At the GGA-PBE level, rhombohedral YSc2Al2N5 (R3m) (+1.5% equibiaxial strain in (10-10), other strain components zero) (remark: doubtful: the gap is so narrow that the bands may be inverted) shows an electron band mass of 0.31 m_e.
According to r²SCAN, orthorhombic Na2WO4 (Cmcm) has an electron band mass of 0.67 m_e.
At the DFT-LDA level, monoclinic CaVAsO6 (Cm) (remark: doubtful) shows an electron band mass of 4.34 m_e.
According to r²SCAN, trigonal Ga2AlAs2Sb (P3m1) (remark: doubtful: the gap is so narrow that the bands may be inverted) has an electron band mass of 0.06 m_e.
At the GGA-PBEsol level, monoclinic SnMgGe2N4 (Cm) (+2.4% equibiaxial strain in (001), other strain components zero) (remark: doubtful: the k-points may have missed a band edge, or a crossing of bands) shows an electron band mass of 0.59 m_e.
According to GGA-PBEsol, monoclinic La2ScAlO6 (C2/m) (ε_biax = -1.5% in the (100) plane) has an electron band mass of 0.87 m_e.
According to GLLB-SC, trigonal W2Mo2Se5Te3 (P3m1) has an electron band mass of 0.66 m_e.
At the r²SCAN level, monoclinic Cd5ZnS5Se (P2) (ε_[001] = +1.5%, uniaxial) shows an electron band mass of 0.15 m_e.
At the GGA-PBEsol level, rhombohedral Y2Al3N5 (R-3m) shows an electron band mass of 0.34 m_e.
At the rev-vdW-DF2 level, tetragonal GeSnO2 (P4mm) shows an electron band mass of 0.29 m_e.
At the DFT-LDA level, cubic ZrO2 (Fm-3m) shows an electron band mass of 0.75 m_e.
According to GFN1-xTB (tight binding), willemite-II Si3N4 (I-43d) (ε_biax = +1% in the (001) plane) has an electron band mass of 0.75 m_e. Measurements on Si3N4 (amorphous) find an electron mass of 0.5 m_e (film, approximate value).